compound; case; method; remark; result
a-InGaZnO₄; "O atom (bonded to 1 In, 1 Ga and 1 Zn; 3.46 Å from the defect) at an O vacancy (charge 0; the missing O was bonded to 2 Ga and 1 Zn; nearest metals Ga at 1.6 Å, Zn at 1.6 Å, Ga at 1.7 Å, Zn at 3.1 Å and In at 3.3 Å)"; DFT-r2SCAN; "such values missed their lab check; a learned potential made the glass"; "¹⁷O QCC (C_Q) 4.19 MHz; quadrupolar asymmetry 0.27"
a-In–Ga–Zn–O with cation ratio In:Ga:Zn = 2:3:1; "O atom (bonded to 2 In, 1 Ga and 1 Zn; 3.00 Å from the defect) at an O vacancy holding two H (charge 0; as two H on metals; the missing O was bonded to 1 In and 2 Ga; nearest metals Ga at 1.8 Å, In at 2.1 Å, Ga at 2.5 Å, Zn at 3.3 Å and Ga at 3.4 Å)"; DFT-r2SCAN; "such values missed their lab check; a learned potential made the glass"; "¹⁷O QCC (C_Q) -3.01 MHz; quadrupolar asymmetry 0.26"
a-In–Ga–Zn–O with cation ratio In:Ga:Zn = 1:3:2; "O atom (bonded to 2 Ga and 1 Zn; 2.66 Å from the defect) at an O vacancy (charge 0; the missing O was bonded to 3 Ga; nearest metals Ga at 1.4 Å, Ga at 1.6 Å, Ga at 3.3 Å, Zn at 3.3 Å and Zn at 3.3 Å)"; HSE06 on r2SCAN geometries; "such values missed their lab check; a learned potential made the glass"; ¹⁷O QCC (C_Q) 5.16 MHz
a-In–Ga–Zn–O with cation ratio In:Ga:Zn = 10:1:1; O atom (bonded to 3 In at 2.04 to 2.23 Å), pristine structure from quench run 3; HSE06 on r2SCAN geometries; "such values missed their lab check; a learned potential made the glass"; ¹⁷O QCC (C_Q) -3.53 MHz